Calculated properties

Compound & Space group & Case & Method & Result & experiment \\
\hline
Pd3NiO8 & P4_332, no. 212 & temperature: 300 & Boltzmann equation in r2SCAN & r2SCAN direction-averaged lattice thermal conductivity κ_L at 300 K 54.4 W/m·K; smallest eigenvalue of the κ_L tensor at 300 K (r2SCAN-BTE) 54.43 W/m·K; κ_ph anisotropy ratio (max/min, 300 K, r2SCAN-BTE) 1.00; average relative linewidth ⟨Γ/ω⟩ at 300 K from the r2SCAN phonon Boltzmann equation 0.20 %; off-diagonal share of the lattice thermal conductivity at 300 K from r2SCAN Boltzmann transport 1.00 % & - \\
Sn12AgPd11Mg9Li15 & P3m1, no. 156 & wavelength: 633, thickness: 10 & DFT-PBEsol & lowest principal plasma energy 5.48 eV; median-to-maximum ratio of the plasma frequencies along the three principal axes 1; transparency bandwidth above the lowest plasmon energy 0.00 eV; optical reflectance for 633 nm light 22 %; LSPR quality factor −ε′/ε″ (λ = 633 nm) 0.10; lightness index L* 55 & - \\
Ba3Sn2O6 & R3c & - & DFT-HSE06 & calculated E_g^dir 3.29 eV; crystal density 6.24 g cm⁻³; energy relative to the most stable decomposition products 123 meV atom⁻¹ & - \\
SnZnCdTe4 & I-4, no. 82 & - & DFT-r2SCAN & total magnetic moment per atom 0.0 μ_B/atom & - \\
WC-type vanadium nitride(10-10) & - & - & DFT-r2SCAN & surface energy γ 3.5 J/m2 & - \\
Ga4CuSc & I4/mmm, no. 139 & - & DFT-r2SCAN & lowest principal value of ρ_e-ph at 300 K from the r2SCAN functional 11.40 μΩ·cm; r2SCAN electrical resistivity anisotropy ratio (max/min) 1.66; electrical resistivity due to phonon scattering at 77 K, calculated with Ziman's formula and the r2SCAN functional 2.22 μΩ·cm; r2SCAN relative temperature coefficient of the electron-phonon resistivity, d(ln ρ)/dT, at 300 K 0.358 % per K; Drude momentum relaxation time at T = 300 K calculated with r²SCAN 10.2 fs; r2SCAN plasma frequency 6.05 eV & - \\
YAsO3 & P2_1/c, no. 14 & - & r2SCAN+rVV10 & bulk modulus B_0 86 GPa & - \\
YLiSi(10-13) & P6_3/mmc, no. 194 & - & DFT-PBEsol & surface energy γ 1.2 J/m2 & - \\
sellaite (magnesium fluoride) & - & - & r2SCAN+rVV10 & bulk modulus B_0 108 GPa & bulk modulus = 97.1 GPa (rutile, single crystal, 298 K, isothermal, K' fixed at 5.1, X-ray diffraction compression) \\
V2CP MAX phase & P63/mmc & spin-orbit: if heavy & anisotropic Eliashberg theory in r2SCAN & r2SCAN superconducting critical temperature from the anisotropic Eliashberg equations with any spin–orbit coupling (SOC) correction applied 0.2 K & - \\
CdSiN2 & I-42d, no. 122 & - & r2SCAN+rVV10 & E_form -0.8 eV per atom & - \\
SiS2F12 & R-3m & - & HSE06+D3 & total magnetic moment per atom 0.0 μ_B/atom & - \\